At the HSE06 level, two H trapped at one O vacancy in amorphous In–Ga–Zn–O with an In:Ga:Zn cation ratio of 1:2:1 (mean over sites, Fermi level at the conduction band minimum, against ½O2 and ½H2) (remark: a learned potential made the glass; not checked against measurements) shows a defect formation energy E^f[X^q] for q = +2 of 2.70 eV and a defect formation energy E^f[X^q] for q = 0 of 3.75 eV.
At the optB88-vdW//rev-vdW-DF2 level, the reaction CH3* → CH2* + H* on Al-terminated θ-CuAl2(001) precovered with 4.1 CH3 per nm² (1.46 nm² cell) (remark: not checked against measurements; the surface itself rearranges) shows a ΔE of reaction with adsorbates at infinite separation of -0.20 eV.
At the RPBE//r²SCAN+rVV10 level, the reaction F* + H* → HF(g) (recombinative desorption) at the two atoms of one dimer (Ge-F and Ge-H) on clean Si(001)-(2×1) apart from the reaction site (2.36 nm² cell) (remark: not checked against measurements) shows a reaction energy to the separated products of 1.07 eV, a reaction energy with products still adsorbed of 1.04 eV and an energy of desorption of the gaseous product of 0.03 eV.
According to PBEsol + Boltzmann transport, fcc Ir(100) roughened by a half-monolayer strip of its own atoms between two straight steps (steps about 13.6 Å apart, 74 Å² surface cell) (remark: the same calculation in r2SCAN missed its lab check) has a 1 − p, with p the Fuchs specularity parameter (0 for specular reflection) of 0.551, a ⟨Δρ·d⟩ per surface, average over current directions, thick film of 4.04 μΩ cm nm, a size-effect resistivity increase × thickness for one surface (thick film, J ∥ [011], J ∥ steps) of 3.18 μΩ cm nm and a thick-film resistivity increase times thickness per surface for current along [011̄], perpendicular to the steps of 4.89 μΩ cm nm.
According to r2SCAN, the Σ3 (111)[1-10] symmetric tilt grain boundary in diamond-cubic C (remark: not checked against measurements) has a separation work with plain, relaxed crystal surfaces as the final state of 9.74 J/m^2 and an ideal brittle fracture energy of the perfect lattice on the GB planes of 9.86 J/m^2.
At the HSE06 on r²SCAN geometries level, an In atom (neighbours O at 2.11, 2.11, 2.17, 2.17 and 2.24 Å; nearest metal In at 3.09 Å; 2.2 Å from the defect) at an O vacancy (charge +1; the missing O was bonded to 4 In; nearest metals In at 2.0 Å, In at 2.2 Å, In at 2.3 Å, In at 3.0 Å and Ga at 3.2 Å) in amorphous In-Ga oxide (In:Ga = 3:1) (remark: not checked against measurements; a learned potential made the glass; it may ionize in a larger cell; this method's Ga and In couplings were 30 to 70% too small in two measured radicals; the isotropic part lacks core polarization; this form is never the stable one in HSE06) shows an A_iso(¹¹⁵In) of 423 MHz, a principal value of A(¹¹⁵In) with the smallest magnitude of 408 MHz, a principal ¹¹⁵In hyperfine coupling constant of intermediate magnitude of 409 MHz and a principal ¹¹⁵In hyperfine coupling constant of greatest magnitude of 453 MHz.
According to DD-PBE0, an O vacancy holding two H in amorphous InGaZnO4 (cooled at 3 K/ps) (mean over sites) (remark: a learned potential made the glass; not checked against measurements) has a reaction energy of H₂ gas with the vacancy to fill it, per H atom, charge 0 empty and 0 filled, Fermi level at the conduction band edge (CBM), negative if favorable of 0.19 eV and a reaction energy of H₂ gas with the vacancy to fill it, per H atom, charge +2 empty and 0 filled, Fermi level at the conduction band edge (CBM), negative if favorable of -0.23 eV.
At the HSE06 ΔSCF on r²SCAN+rVV10 geometries level, a surface Si atom (bonded to 3 Si, and to Cl of the adsorbate; 0.5 Å below the adsorbate-free surface's top heavy atom; one of 2 alike) beside intact adsorbed InCl3 on bare Si(100) p(2×2) surface with tilted dimers (coverage 0.85 per nm²) (remark: its lab check passed, but had no case like this; partly dissociated, with a bond stretched by over 18%; at best metastable, as a reacted form is lower) shows a binding energy E_b of the silicon 2p3/2 level with respect to the vacuum level of the surface without adsorbates (calibrated to one measured line) of 104.96 eV and a XPS chemical shift of Si 2p3/2 from the substrate component of 0.66 eV.
At the PBEsol ΔSCF on r²SCAN+rVV10 geometries level, a surface Ru atom (bonded to 9 Ru, and to C of the adsorbate; level with the adsorbate-free surface's top heavy atom; one of 3 alike) beside the adsorbed product of the step Ru(dmbd)(CO)3 → Ru(dmbd)(CO)2* + CO* (dmbd = 2,3-dimethylbutadiene) on pristine ruthenium (0001) substrate (coverage 0.99 per nm²) (remark: its lab check passed, but had no case like this; the product may have lower forms) shows a Ru 3d5/2 binding energy (referenced to the Fermi level, calibrated to one measured line) of 279.62 eV and a XPS chemical shift of Ru 3d5/2 from the substrate component of -0.37 eV.
According to r²SCAN on r²SCAN+rVV10 geometries, a Cl atom (in ClMoO2; bonded to Mo) of the adsorbed product of the step O-H* + MoO2Cl2 → O-MoO2Cl* + HCl on hydroxylated monoclinic HfO2(-111), with 2.3 terminal OH and 2.3 bridging OH per nm² (coverage 0.76 per nm²) (remark: the product may have lower forms) has a ground-state q_Bader(Cl) of -0.49 e, a Cl Bader charge (core-hole state, incl. hole charge) of 0.13 e and a Bader electrons gained by the adsorbate upon core-hole creation (overestimates the charge transfer) of 0.32.
According to r²SCAN+rVV10, the reaction Si-C + NH3 → Si-NH2 + H-C of one molecule with one Si-C bond in a-SiCN:H (21 at.% H, Si₄₆N₃₂C₂₆H₂₈) (at one 1.9 Å bond picked as typical, with the attacked Si bonded to 2 N and 2 C, and the leaving C to 2 H and 2 Si at angles of 107°, 110° and 112° to the bond) (remark: this method missed its lab check on reaction energies; the glass is a bond-switching model; this glass's gap and easiest reactions may be those of defects) has an energy change on reaction, starting from the free gas and the gas-free glass (negative when favoured) of 0.43 eV.
At the r²SCAN+rVV10 with PBEsol's Born charges and ε∞ level, anatase TiO2 with 2 In for Ti and 1 W for Ti in 8 formula units (lowest arrangement found, stress-free, space group P1, the ideal anatase cell's axes a ≤ b, single domain at 0 K and fixed strain) (remark: this method missed its lab check; the cell is polar, so this may be a frozen ferroelectric's response) shows a relative permittivity ε_r in the b direction from the D–E chord between ±1 MV/cm of 64.3, an electric-field-induced polarisation at 1 MV/cm along the stiffer of +b and −b of 4.73 μC/cm², an energy-storage density W at E = 1 MV/cm (E ∥ b, stiffer polarity) of 2.03 J/cm³, an induced polarization ΔP at E = 1 MV/cm in the more polarizable sense of b of 6.48 μC/cm² and a b-axis energy storage density (ESD) at 1 MV/cm in the softer sense of 2.67 J/cm³.